[PBEsol+DMFT] Ni2PdPt2Co3 [#47], under uniaxial strain of -1.2% in the [001] direction: max. long-lived d moment (PM state) = 1.560 μ_B, instantaneous d-shell moment (maximum over sites) = 1.880 μ_B, quasiparticle mass enhancement = 3.755
[PBEsol+DMFT] CuYO3 [#167], under biaxial strain of +1.6% in the (0001) plane, other dimensions fixed: max. long-lived d moment (PM state) = 0.132 μ_B, instantaneous d-shell moment (maximum over sites) = 0.945 μ_B, quasiparticle mass enhancement = 1.347
[PBEsol+DMFT] chromium diboride [#166], -2.4% isotropic strain within the (10-10) plane: max. long-lived d moment (PM state) = 0.156 μ_B, instantaneous d-shell moment (maximum over sites) = 1.838 μ_B, quasiparticle mass enhancement = 1.196
[PBEsol+DMFT] Co4MnTe6 [#148], under biaxial strain of -3% in the (0001) plane, other dimensions fixed (remark: not the ground state): max. long-lived d moment (PM state) = 2.700 μ_B, instantaneous d-shell moment (maximum over sites) = 3.013 μ_B
[PBEsol+DMFT] CoAu2Sr2O2Se2 [#139]: max. long-lived d moment (PM state) = 2.844 μ_B, instantaneous d-shell moment (maximum over sites) = 2.890 μ_B
[PBEsol+DMFT] Ca2MnI6 [P-31m], at 0.5 GPa: max. long-lived d moment (PM state) = 4.869 μ_B, instantaneous d-shell moment (maximum over sites) = 4.882 μ_B
[PBEsol+DMFT] Al2Ir2Fe2NiTi [#115] (remark: not the ground state): max. long-lived d moment (PM state) = 0.879 μ_B, instantaneous d-shell moment (maximum over sites) = 1.915 μ_B, quasiparticle mass enhancement = 1.862
[PBEsol+DMFT] NiB4 [R-3m], +1.6% biaxial strain in the (0001) plane: max. long-lived d moment (PM state) = 0.000 μ_B, instantaneous d-shell moment (maximum over sites) = 1.052 μ_B, quasiparticle mass enhancement = 1.060
[PBEsol+DMFT] strontium molybdate(IV) [#74], +6.75% [100]/[001] shear strain: max. long-lived d moment (PM state) = 0.590 μ_B, instantaneous d-shell moment (maximum over sites) = 1.785 μ_B, quasiparticle mass enhancement = 1.615
[PBEsol+DMFT] MAX-phase GaTi2N, uniaxial ε_[0001] = +2.25%, ε⊥ = 0: max. long-lived d moment (PM state) = 0.083 μ_B, instantaneous d-shell moment (maximum over sites) = 1.549 μ_B, quasiparticle mass enhancement = 1.173
[PBEsol+DMFT] CuZnPt2Mn4 [#21]: max. long-lived d moment (PM state) = 3.679 μ_B, instantaneous d-shell moment (maximum over sites) = 3.808 μ_B
[PBEsol+DMFT] FeCo [#62]: max. long-lived d moment (PM state) = 2.042 μ_B, instantaneous d-shell moment (maximum over sites) = 2.499 μ_B